Computed values

We ran r2SCAN on monoclinic CuSrAsF₇ (P2₁/c) and found that its volume is 15.5 Å^3/atom.